1. YMnF7 [P21/c]: r2SCAN+U bulk modulus 62 GPa
2. Ba4PdI4 [C2/m]: r2SCAN+rVV10 bulk modulus 14 GPa
3. HgCd4Te5 [R3m]: r2SCAN+rVV10 bulk modulus 43 GPa
4. NbVO4 [P21/c]: r2SCAN+U bulk modulus 194 GPa
5. SrMg<sub>2</sub>IrGa [P4/mmm]: r2SCAN bulk modulus 64 GPa
6. La<sub>8</sub>PtSn<sub>2</sub> [C2/m]: r2SCAN bulk modulus 40 GPa
7. CaPd8 [I4/mmm]: r2SCAN bulk modulus 145 GPa
8. V<sub>3</sub>Cr<sub>3</sub>B<sub>8</sub> [Pmm2]: r2SCAN bulk modulus 275 GPa
9. defect chalcopyrite MnGa<sub>2</sub>S<sub>4</sub>: r2SCAN bulk modulus 44 GPa
10. Eu<sub>2</sub>GeB<sub>2</sub>O<sub>8</sub> [Pbcn]: r2SCAN bulk modulus 133 GPa
11. Zr9Co7In14 [Fm-3m]: r2SCAN bulk modulus 107 GPa
12. C<sub>10</sub>H<sub>5</sub>F<sub>4</sub>MnO<sub>2</sub> [P-1]: r2SCAN+rVV10 bulk modulus 13 GPa
13. ZnMn<sub>2</sub>O<sub>8</sub> [P-3]: r2SCAN+rVV10 bulk modulus 25 GPa
14. SmPdIn [P-62m]: r2SCAN bulk modulus 90 GPa
15. Ba<sub>2</sub>ScGeO<sub>6</sub> [Fm-3m]: r2SCAN bulk modulus 154 GPa
16. C<sub>28</sub>H<sub>32</sub>Cl<sub>2</sub>MnN<sub>8</sub>O<sub>2</sub> [P-1]: r2SCAN+rVV10 bulk modulus 14 GPa
17. AuSO4 [P-1]: r2SCAN+rVV10 bulk modulus 26 GPa
18. SrCaS<sub>2</sub> [P4/mmm]: r2SCAN+rVV10 bulk modulus 58 GPa
19. MnSeO<sub>3</sub> [P2<sub>1</sub>/c]: r2SCAN+U bulk modulus 37 GPa
20. Sc2Ga2Te [R-3m]: r2SCAN bulk modulus 76 GPa
21. La<sub>2</sub>Co<sub>3</sub>IrSi<sub>4</sub> [P-4m2]: r2SCAN bulk modulus 125 GPa
22. La2Pt3InSi4 [P-4m2]: r2SCAN bulk modulus 134 GPa
23. B2 HfOs: r2SCAN bulk modulus 237 GPa
24. Li<sub>2</sub>Sm<sub>2</sub>Ge<sub>3</sub> [Cmcm]: r2SCAN bulk modulus 69 GPa